Simulation summary

Compound & Theory & Remark & E_d for hopping along the lower side of the step edge [eV] \\
\hline
a single Au adatom at an A step (with a square microfacet) of Ru(0001) & r2SCAN+rVV10 & this method missed its lab check on barriers; the program warned about an electronic state; the slab's magnetism may be an artefact & 0.421 \\